{"formula": "LaRh4In6(001) surface", "sg": "I-42m", "case": "d_slab = 14.9 Å", "xc": "HSE06", "calculated VBM–CBM gap [eV]": 0.00}
{"formula": "CaMgAu2", "case": "(10-10) slab, thickness: approx. 9 Å, indexing: ordered cell", "xc": "HSE06", "calculated VBM–CBM gap [eV]": 0.00}
{"formula": "ordered FrBr0.4I0.6", "sg": "C2/m", "xc": "HSE06", "calculated VBM–CBM gap [eV]": 4.47}
{"formula": "ThTlTe2Br(001) surface", "sg": "P2_1/m", "case": "d_slab = 9.1 Å", "xc": "HSE06", "calculated VBM–CBM gap [eV]": 2.47}
{"formula": "CaIn2SnBi2", "sg": "Pmc2_1", "xc": "r2SCAN", "calculated VBM–CBM gap [eV]": 0.00}
{"formula": "Si7C", "sg": "I-42m", "xc": "HISS", "calculated VBM–CBM gap [eV]": 1.29}
{"formula": "Ta4GaB", "sg": "P4/mcc", "xc": "SOGGA", "calculated VBM–CBM gap [eV]": 0.00}
{"formula": "BaAg2Sn2(100) surface", "sg": "I4/mmm", "case": "d_slab = 4.8 Å", "xc": "r2SCAN", "calculated VBM–CBM gap [eV]": 0.00}